First-principles data

We ran r2SCAN+rVV10 on a selenium-on-nitrogen substitution (SeN) in Hf4ZnN2S (space group P-6m2, #187) (sublattice concentration 1/8) and found that its substitution energy is 4.09 eV.
When Li6Ce2Bi3As (space group Cm, #8) is calculated with DFT (r2SCAN) (remark: doubtful: it includes the strain energy of another functional's geometry), the energy of mixing from Li3CeAs2 and Li3CeBi2 in the P-3m1 structure is 19.32 meV/atom.
We ran r2SCAN+rVV10 on the (101) surface of VCr2Mn3 (space group P4/mmm) (8.0 Å film) and found that its work function is 4.19 eV.
When a (110)-oriented NaAuC2 surface (space group P4/mmm, #123) (13.1 Å slab) is calculated with TASK, the ionization energy is 5.46 eV.
When CrCu8 (space group I4/mmm, #139) is calculated with MACE-MPA-0 (machine-learned potential), the elastic constant C44 is 78.19 GPa, the Poisson's ratio (Hill average) is 0.353, the longitudinal speed of sound in a polycrystal is 4.676 km/s, the transverse speed of sound in a polycrystal is 2.231 km/s and the elastic Debye temperature is 322.9 K.
We ran DFT (r2SCAN) on Co3NiGe8 (space group C2, #5) and found that its density of states within about 0.4 eV of the Fermi level is 0.304 states/eV per atom.
When Ir substituting for Ru in HfRuCo2B (space group P2/m) (1 in 6) is calculated with vdW-DF2 (remark: doubtful: it includes the strain energy of another functional's geometry), the substitution energy is -0.25 eV.
We ran hybrid DFT (HSE06) on a substitutional gold impurity (AuAl) in Al (space group I4/mmm, #139) (sublattice concentration 1/36) and found that its density of states within about 0.4 eV of the Fermi level is 0.332 states/eV per atom.